Q: What does HISS give for an S vacancy with added N near the interface of amorphous HfO2 on monolayer MoS2 (located in the single layer of MoS2, 1.5 Å off interface #1) (remark: one site in one model; not checked against measurements)?
A: The binding energy with respect to atomic N (positive = exothermic binding), q = +1 → +1 is 5.36 eV, the binding energy with respect to atomic N (positive = exothermic binding), q = 0 → 0 is 5.41 eV, the atomic N binding energy (positive if bound), EF at the VBM of single-layer MoS2 is 5.36 eV, the binding energy (positive if bound) relative to a free N atom, Fermi level at mid-gap of monolayer MoS2 is 5.58 eV and the N binding energy vs. the free atom, positive when bound, EF at the 1L-MoS2 CBM is 5.45 eV.

Task: estimate the r²SCAN result for defect complex of an oxygen vacancy and an added nitrogen atom near the a-ZrO2/a-Al2O3 heterointerface (in the amorphous Al2O3, 0.1 Å away from interface 1) (remark: one site in one model; includes a wider rearrangement of the stack; a lower structure may be missing; not checked against measurements).
Answer: binding energy with respect to atomic N (positive = exothermic binding), q = +2 → +2 1.99 eV and binding energy Eb referenced to an isolated N atom, positive for a bound state, for the Fermi level at the middle of the amorphous ZrO2 band gap 4.19 eV

Task: estimate the r²SCAN result for a V_O–N pair near the orthorhombic Hf0.5Zr0.5O2(100)/amorphous SiO2 heterointerface (0.7 Å from interface 1, on the orthorhombic Hf0.5Zr0.5O2 side) (remark: one site in one model; a lower state of another sort isn't counted; includes a wider rearrangement of the stack; not checked against measurements).
Answer: binding energy with respect to atomic N (positive = exothermic binding), q = +2 → +2 1.99 eV

Q: What does r²SCAN give for defect complex of an oxygen vacancy and an added nitrogen atom near the a-HfO2/a-In2O3 heterointerface (in the amorphous In2O3, 2.4 Å away from interface 1) (remark: one site in one model; a lower structure may be missing; includes a wider rearrangement of the stack; not checked against measurements)?
A: The Eb(N) at EF = EV of a-In2O3 (vs. free N atom, Eb > 0 means bound) is 4.87 eV and the binding energy Eb referenced to an isolated N atom, positive for a bound state, for the Fermi level at the middle of the amorphous In2O3 band gap is 3.19 eV.

Q: What does r2SCAN+rVV10 give for an S vacancy with added N near the interface of amorphous SiO2 on monolayer MoS2 (located in the single layer of MoS2, 1.5 Å off interface #1) (remark: one site in one model; a broken-symmetry spin state; not checked against measurements)?
A: The binding energy with respect to atomic N (positive = exothermic binding), q = -1 → -1 is 6.57 eV and the N binding energy vs. the free atom, positive when bound, EF at the 1L-MoS2 CBM is 6.57 eV.

Q: What does HISS give for an O vacancy with added N near the interface of amorphous La2O3 on amorphous SiO2 (1.8 Å into the amorphous La2O3 from interface 1) (remark: one site in one model; the defect moves or rebonds away from this site; a lower structure may be missing; the passivant doesn't stay bonded at the defect; includes a wider rearrangement of the stack; an unsure charge correction; its depth differs with its charge; not checked against measurements)?
A: The binding energy Eb referenced to an isolated N atom, positive for a bound state, for the Fermi level at the middle of the amorphous La2O3 band gap is 2.50 eV.

Task: estimate the HISS result for N at an O vacancy near the interface of SiO2 with the polar faces of 4H-SiC (d = 0.9 Å into a-SiO2 from interface 1, 4H-SiC(0001) Si face / a-SiO2) (remark: one site in one model; not checked against measurements).
Answer: binding energy with respect to atomic N (positive = exothermic binding), q = 0 → 0 5.21 eV, BE w.r.t. free N atom (positive = bound, midgap EF in 4H-SiC) 5.56 eV and BE w.r.t. free N atom (positive = bound, EF at 4H-SiC CB edge) 7.40 eV

Q: What does HSE give for defect complex of an oxygen vacancy and an added nitrogen atom near the a-HfO2/a-In3GaZn2O8 heterointerface (in the amorphous HfO2, 0.1 Å away from interface 1) (remark: one site in one model; a lower state of another sort isn't counted; a lower structure may be missing; includes a wider rearrangement of the stack; not checked against measurements)?
A: The Eb(N) at EF = EV of a-In3GaZn2O8 (vs. free N atom, Eb > 0 means bound) is 6.50 eV and the binding energy Eb referenced to an isolated N atom, positive for a bound state, for the Fermi level at the middle of the amorphous In3GaZn2O8 band gap is 3.11 eV.